Computed values

Compound & Space group & Case & Functional & Result \\
\hline
Y3Sc7 & C2/m & (100) surface, 8.3 Å film & r²SCAN & mean nearest-neighbor separation 3.280 Å; slab thickness between the outermost nuclei 6.672 Å; smallest interatomic separation 3.202 Å \\
CoNi & - & (001) film, about 8 Å thick ({10-11} on the underlying hexagonal axes), with Mn for the outermost Co & GGA-PBEsol & mean nearest-neighbor separation 2.425 Å; vertical distance between the top and bottom atoms 5.923 Å; separation between a replacement atom and the closest atom in the rest of the thin film 2.421 Å \\